compound; space group; system; functional; theoretical widest band gap in the vicinity of the Fermi level [eV]; theoretical gap between the highest occupied and lowest unoccupied levels [eV]; measured
8H-silicon carbide; #186; O at the C position (OC) (site 3 of 4), O doping level: 12.5%; SCAN+rVV10; 0.508; 0.152; undoped SiC (8H, P63mc): band gap 2.86 eV (indirect, exciton gap)